crystal & space group & case & theory & remark & adsorption energy per O atom (against ½ O2, negative if bound, without zero-point energy) [eV] \\
\hline
RuAl & Pm$\bar{3}$m & unsupported 1.04-nm-thick nanosheet with (100) faces, made, 7 atomic layers, both faces Al-terminated, with 5.6 O atoms/nm² adsorbed in an ordered layer on the top face & PBEsol on rescaled r²SCAN geometries & not checked against measurements & -3.27 \\
Ir & Fm-3m & free-standing 1.09 nm thick (110) film, 8 atomic layers, with 9.5 O atoms/nm² adsorbed in an ordered layer on the top face & PBEsol on rescaled r²SCAN geometries & not checked against measurements & -2.10 \\
Al & Fm$\bar{3}$m & unsupported 1.15-nm-thick nanosheet with (111) faces, made, 5 atomic layers, with 7.3 O atoms/nm² adsorbed in an ordered layer on the top face & RPBE on rescaled r²SCAN geometries & not checked against measurements & -4.17 \\
CoAl & Pm$\bar{3}$m & unsupported 1.2-nm-thick nanosheet with (110) faces, made, 6 atomic layers, with 8.9 O atoms/nm² adsorbed in an ordered layer on the top face & PBEsol & not checked against measurements & -3.38 \\
W & Im$\bar{3}$m & unsupported 0.67-nm-thick nanosheet with (110) faces, made, 3 atomic layers, with 7 O atoms/nm² adsorbed in an ordered layer on the top face & r²SCAN & not checked against measurements & -4.31 \\
IrAl & Pm$\bar{3}$m & unsupported 0.64-nm-thick nanosheet with (110) faces, made, 3 atomic layers, with 7.9 O atoms/nm² adsorbed in an ordered layer on the top face & r²SCAN & not checked against measurements & -3.07 \\
Ta & Im$\bar{3}$m & unsupported 0.7-nm-thick nanosheet with (110) faces, made, 3 atomic layers, with 6.5 O atoms/nm² adsorbed in an ordered layer on the top face & RPBE on rescaled r²SCAN geometries & not checked against measurements & -4.52 \\
NiSi & Pnma & unsupported 1.84-nm-thick nanosheet with (010) faces, made, 11 atomic layers, with 3.5 O atoms/nm² adsorbed in an ordered layer on the top face & r²SCAN & not checked against measurements & -3.74 \\